We ran r2SCAN on Hf3 Mo1 in Immm, no. 71 (on the lattice of Ti3Mo) and found that its average nearest-neighbor distance is 2.662 Å and its mean distance between the hafnium site and the 14 closest atoms is 2.979 Å.

We ran r2SCAN on Ba2 Cl2 F1 H1 in P-4m2, no. 115 (on the lattice of Sr2HFCl2) and found that its average nearest-neighbor distance is 2.700 Å and its mean distance between the barium site and the 4 closest atoms is 2.527 Å.

We ran r2SCAN on Ti2Se3 in R-3c (+1% biaxial strain in the (0001) plane, other dimensions held) and found that its average nearest-neighbor distance is 2.552 Å, its minimum distance from Ti to its nearest neighbors is 2.552 Å and its maximum distance from Ti to its first-shell neighbors is 2.782 Å.

When YAlN2 in P3m1 (+3% uniaxial strain along [1-100], other dimensions held) is calculated with r2SCAN, the average nearest-neighbor distance is 1.988 Å, the minimum distance from Al to its nearest neighbors is 1.858 Å and the maximum distance from Al to its first-shell neighbors is 2.137 Å.

When At2 Cs1 Fr1 in P4/mmm, no. 123 (+1.6% biaxial strain in the (001) plane, other dimensions held) is calculated with r2SCAN, the average nearest-neighbor distance is 4.166 Å, the minimum distance from At to its nearest neighbors is 4.166 Å and the maximum distance from At to its first-shell neighbors is 4.166 Å.

We ran r2SCAN on BaMnGe in P4/nmm (-3% biaxial strain in the (100) plane) and found that its average nearest-neighbor distance is 2.845 Å, its minimum distance from Ba to its nearest neighbors is 3.397 Å, its maximum distance from Ba to its first-shell neighbors is 3.671 Å and its strain perpendicular to the (100) plane is 0.271 %.

When Mg3 Mo1 P4 in Pmn2$_{1}$, no. 31 (+1% uniaxial strain along [100], other dimensions held) is calculated with HSE06, the average nearest-neighbor distance is 2.377 Å, the minimum distance from Mg to its nearest neighbors is 2.544 Å and the maximum distance from Mg to its first-shell neighbors is 2.602 Å.

When rock-salt vanadium carbide (+2.25% shear strain between [110] and [001]) is calculated with PBEsol, the average nearest-neighbor distance is 2.058 Å, the minimum distance from V to its nearest neighbors is 2.058 Å and the maximum distance from V to its first-shell neighbors is 2.058 Å.

We ran HSE06 on Cs2 F4 K1 Rb1 in P2/m, no. 10 (on the lattice of Cs2RbTlF4) and found that its average nearest-neighbor distance is 2.881 Å and its mean distance between the potassium site and the 6 closest atoms is 2.833 Å.

When Ge1 Pd5 Si4 in P4/mmm, no. 123 (on the lattice of Ru5GeSi4) is calculated with r2SCAN, the average nearest-neighbor distance is 2.519 Å and the first-shell ⟨d⟩ at the Pd site is 2.640 Å.

We ran r2SCAN on Ag1 Al2 Li1 Se4 in I-42m, no. 121 (+1.8% shear strain between [110] and [001]) and found that its average nearest-neighbor distance is 2.452 Å, its minimum distance from Al to its nearest neighbors is 2.408 Å and its maximum distance from Al to its first-shell neighbors is 2.415 Å.

When Ge2 Se3 Sn2 Te1 in Pm, no. 6 (+4.5% uniaxial strain along [010], other dimensions held) is calculated with r2SCAN+rVV10, the average nearest-neighbor distance is 2.659 Å, the minimum distance from Ge to its nearest neighbors is 2.542 Å and the maximum distance from Ge to its first-shell neighbors is 2.780 Å.

We ran r2SCAN on Hf1 Ru2 Sb2 Zr1 in P-4m2, no. 115 (+2.4% uniaxial strain along [110], other dimensions held) and found that its average nearest-neighbor distance is 2.747 Å, its minimum distance from Hf to its nearest neighbors is 2.741 Å and its maximum distance from Hf to its first-shell neighbors is 2.741 Å.

When B1 Ga2 In1 P4 in R3m, no. 160 (+1% biaxial strain in the (0001) plane, other dimensions held) is calculated with r2SCAN, the average nearest-neighbor distance is 2.255 Å, the minimum distance from B to its nearest neighbors is 1.958 Å and the maximum distance from B to its first-shell neighbors is 1.958 Å.

When BeTe in F-43m (+2.4% biaxial strain in the (110) plane, other dimensions held) is calculated with r2SCAN, the average nearest-neighbor distance is 2.479 Å, the minimum distance from Te to its nearest neighbors is 2.479 Å and the maximum distance from Te to its first-shell neighbors is 2.504 Å.

We ran PBEsol on B19′ NiTi (+2% uniaxial strain along [100], other dimensions held) and found that its average nearest-neighbor distance is 2.526 Å, its minimum distance from Ni to its nearest neighbors is 2.526 Å and its maximum distance from Ni to its first-shell neighbors is 2.941 Å.